Q: What does r2SCAN give for the (013) facet of orthorhombic TiLa<sub>2</sub>N<sub>3</sub> [Immm]?
A: The surface energy is 0.6 J/m².

Q: What does r2SCAN give for the (021) surface of La2GdHfO5N [Cmc21] (remark: may be polar)?
A: The surface energy is 1.3 J/m².

Q: What does r2SCAN give for the (001) facet of tetragonal Al<sub>2</sub>Ag<sub>6</sub>Ti [I4/mmm]?
A: The surface energy is 0.9 J/m².

Q: What does r2SCAN+rVV10 give for the (11-22) surface of ThZr2 [P6/mmm]?
A: The surface energy is 1.7 J/m².

Task: estimate the r2SCAN result for the (0001) facet of rhombohedral Ru<sub>4</sub>WZrScLu [R3m].
Answer: surface energy 2.2 J/m²

Q: What does r2SCAN give for the (011) surface of Cs15NaPd8I16Cl32 [Cm]?
A: The surface energy is 0.1 J/m².

Q: What does r2SCAN give for the (221) facet of triclinic Sn<sub>7</sub>Sr<sub>8</sub>AsO<sub>24</sub> [P1]?
A: The surface energy is 1.3 J/m².

Task: estimate the r2SCAN result for the (110) facet of triclinic ZrMg<sub>4</sub>N<sub>4</sub> [P-1] (remark: may be polar).
Answer: surface energy 1.5 J/m²